[PET-MAD-S 1.6 (machine-learned potential)] Br₂Cl₂Cs₂F₂Se (Fmmm) (remark: doubtful: the cell and its end members may not have kept one structure): energy of mixing ΔE_mix (reference states: Cs₂SeF₂Cl₄ and Cs₂SeF₂Br₄, both in space group I4/mmm) = -1.737 meV/atom